{"formula": "clean Cu(111) vs. SiOCH modelled as methylated a-SiO2 with 2.8 Si-CH3/nm² and 1.4 OH/nm²", "case": "initial uptake of bis(ethylcyclopentadienyl)ruthenium after the inhibitor 3-hexyne (100 Pa; a full layer wherever it stays), precursor at 10 Pa", "xc": "transition-state theory on r2SCAN+rVV10 (no better than guessing on published processes)", "remark": "this method missed its lab check on sticking probabilities; first steps on ideal surfaces, not a film's selectivity; one patch of a glass that a learned potential made; the slab may have a lower form; this approach missed its lab check on selectivity; uptake on Cu(111) is rough; uptake on SiOCH may be too high", "log10 of the uptake rate ratio of Cu(111) to SiOCH at 250 °C": 4.3, "log10 of the uptake rate ratio of Cu(111) to SiOCH at 350 °C": 2.9}